formula  symmetry  case  experiment  theory  result
CsHSn  Ama2  +1.5% shear strain between [010] and [100]  -  DD-r²SCANH  calculated minimum direct band gap 1.481 eV
HfS6SnZr  Cm  +1% biaxial strain in the (001) plane  -  r²SCAN+D3(BJ)  calculated minimum direct band gap 1.428 eV
Al2ZrO5  Cmcm  +1% biaxial strain in the (001) plane  -  MS2  calculated minimum direct band gap 5.288 eV
Li2Ta2SeS3  P3m1  -  -  TASK  calculated minimum direct band gap 1.535 eV
SbSO3F  P21/m  -  -  GW (G0W0 from HSE06)  calculated minimum direct band gap 6.414 eV
ScInN2  C2/m  -1.2% uniaxial strain along [001]  -  HSE  calculated minimum direct band gap 2.521 eV
BeMg3STe3  Cm  -  -  B3LYP  calculated minimum direct band gap 3.399 eV
SSi  Cmc21  -  -  LDA  calculated minimum direct band gap 0.738 eV
C2GeSi  R3m  +3.6% shear strain between [1-100] and [0001]  -  HSE  calculated minimum direct band gap 2.481 eV
MgSe  P42/mnm  -  MgSe (zinc blende, F-43m): band gap = 4.05 eV (300 K)  M06  calculated minimum direct band gap 4.386 eV
Bi2S2Se  Immm  -  -  vdW-DF3-opt2  calculated minimum direct band gap 0.760 eV
Sr2OIBr  Ima2  +1.5% biaxial strain in the (100) plane  -  HSE  calculated minimum direct band gap 4.604 eV; strain energy Es 1.608 meV atom⁻¹; mean in-plane normal stress in the tension-positive convention 0.550 GPa